Within r²SCANh, CsInVCl6 (#149) (up-up-down-down spin configuration) is found to have a net magnetization of 0.00 μB per atom.
Within PET-OMat-S (machine-learned potential), HfTa2Ge2 (P4/mbm) (-1% uniaxial strain along [110]) is found to have a volume per atom of 17.3 Å³ per atom.
Ga2STe2 (#44) (ε_biax = -0.75% in the (100) plane) was studied in r2SCAN, where its electron band mass equals 0.30 m_e.
Ta5W4Al (#123) was studied in EAM (force field), where its lowest optical phonon frequency at Γ (imaginary shown as negative) equals 45.28 1/cm.
Within rev-vdW-DF2, ordered Zr0.25Ti0.75Se3 (#8) (uniaxial [100] strain of +1%) is found to have a volume per atom of 22.0 Å³ per atom.
AgCu2PTe4 (I-42m) was studied in MACE-MPA-0 (machine-learned potential), where its bulk elastic modulus equals 46 GPa.
Within MS-PBEl, Cu2InMnSe4 (#121) is found to have an electronic DOS in a window of about ±0.2 eV centered on the Fermi energy of 0.322 states/eV per atom, a spin polarization near the Fermi level of 98.20 % and a largest local spin magnetic moment μ_spin of 4.075 Bohr magnetons.
Mg2RhIn (#63) (shear strain of +2.4% between the [001] and [010] directions) was studied in PET-MAD-S 1.6 (machine-learned potential), where its energy difference ΔE with respect to the unstrained lattice equals 0.782 meV atom⁻¹ and its shear stress equals 0.588 GPa.
BaRhO6I (#149) was studied in r2SCAN, where its bulk elastic modulus equals 101 GPa.
Within PBEsol, NaAuCl4 (#14) is found to have a mean Na-site bond distance (CN = 9) of 3.196 Å.
Within PBEsol, Al3GaPAs3 (#8) is found to have a heat of formation of -0.43 eV atom⁻¹.
Within HSE06+D3(BJ), C26H12Se8 (P-1) is found to have a volume per atom of 13.4 Å³ per atom.